Computed values

formula, space group, system, method, remark, surface formation energy [J m⁻²], expt.
schreibersite (Fe₂NiP), -, "(110) facet, 12.5 Å film", DFT-LDA, doubtful: it includes the strain energy of another functional's geometry, 2.14, -
BaPdGe₃, I4mm, "(100) facet, 6.8 Å film", DFT (PBEsol), -, 0.85, -
MgZr₅Zn₄, P4/mmm, "(101) facet, 6.5 Å film", HSE06 hybrid DFT, doubtful: it includes the strain energy of another functional's geometry, 1.78, -
Sc₈Hf₂Zr, P1̄, "(100) facet, 15.8 Å film", r2SCAN meta-GGA, -, 1.26, -
B19 WIr, -, "(110) facet, 3.5 Å film", HSE06 hybrid DFT, doubtful: it includes the strain energy of another functional's geometry, 3.46, -
Nb₂V₃Fe, P6₃/mmc, "(101̄0) facet, 12.9 Å film", r2SCAN meta-GGA, -, 2.90, -
SrRh₂As₂, P2₁/c, "(001) facet, 8.4 Å film", MACE-MPA-0 (machine-learned potential), -, 0.67, -
Ga₂SSeTe, Cm, "(010) facet, 5.8 Å film", r2SCAN meta-GGA, -, 0.35, -
Co₄AgSe₈, F4̄3m, "(001) facet, 14.9 Å film", DFT (PBEsol), -, 0.41, -
Na₃Bi, P3̄c1, "(0001) facet, 14.4 Å film", vdW-DF2, doubtful: it includes the strain energy of another functional's geometry, 0.26, -
Fe4Pt4Ni, I4/mmm, "(100) surface, 16.1 Å film", HISS, doubtful: it includes the strain energy of another functional's geometry, 2.05, -
SnPtO₄, Cmmm, "(100) facet, 13.1 Å film", HSEsol, doubtful: it includes the strain energy of another functional's geometry, 1.90, -
PdNi4S8, F-43m, "(001) surface, 14.2 Å film", HSE06 hybrid DFT, doubtful: it includes the strain energy of another functional's geometry, 0.43, -
Sr2Ag, I4/mcm, "(101) surface, 7.9 Å film", PET-MAD-S 1.6 (machine-learned potential), -, 0.47, -
MoFe₂Pt₃, P4/mmm, "(110) facet, 7.6 Å film", PET-OMat-S (machine-learned potential), -, 2.30, -
InTeS₂, R3̄m, "(112̄0) facet, 7.5 Å film", HSE06 hybrid DFT, doubtful: it includes the strain energy of another functional's geometry, 0.27, -
Ta₃Al₂C, P4₁32, "(001) facet, 3.5 Å film", DFT (PBEsol), -, 3.08, -
Co, Fm-3m, "(111) surface, 6.0 Å film", r2SCAN meta-GGA, -, 2.42, "Co (Fm-3m): mean surface energy = 2.282 J/m² (high temperature, near melting point)"
CaTaIr, P4/nmm, "(101) surface, 15.0 Å film", r2SCAN meta-GGA, -, 1.64, -
Ba₂PdPH, P2₁/m, "(010) facet, 8.8 Å film", AM05, -, 0.65, -
SrAgBiSe₃, P2₁/m, "(010) facet, 10.4 Å film", HSE06 hybrid DFT, -, 0.38, -
Cs₂KRhF₆, Fm3̄m, "(110) facet, 6.4 Å film", DFT (PBEsol), -, 0.33, -
Ba₂PtAuAl₄, Amm2, "(010) facet, 6.4 Å film", r2SCAN meta-GGA, -, 1.02, -
Nb2Rh2InSb, I-42d, "(110) surface, 8.7 Å film", DFT (PBEsol), -, 2.06, -